Calculated properties

- hydroxylated (-111) surface of monoclinic HfO2 with terminal and bridging OH coverages of 2.3 and 2.3 nm⁻², respectively, reaction [C6H5N]H* + Ru(EtCp)2 → [C6H5N]Ru(EtCp)* + EtCpH (Ru(EtCp)2 = bis(ethylcyclopentadienyl)ruthenium) at a full inhibitor layer of aniline (bound by aniline + OH* → C6H6N* + H2O; 4.6 per nm²), 1.31 nm² surface unit cell, gas-phase pressure of 10 Pa: transition-state theory on rev-vdW-DF2//r2SCAN+rVV10 (remark: not checked against measurements; from a constrained structure, not a true saddle; the final products' energy is unknown; with estimated vibrations) log10 of net reaction events per site per second at 150 °C, disregarding competing reactions -120.1, log10 of net reaction events per site per second at 250 °C, disregarding competing reactions -97.4, log10 of net reaction events per site per second at 350 °C, disregarding competing reactions -81.9